compound	space group	system	functional	result
barium aluminum zirconium oxide (BaAl$_{2}$ZrO$_{6}$)	R32	-	DFT (PBE)	theoretical E$_{gap}$ 3.05 eV
KMnS2	C2/c	+1.6% uniaxial strain along [100]	DFT (PBEsol)	net magnetic moment μ 0.50 Bohr magnetons per atom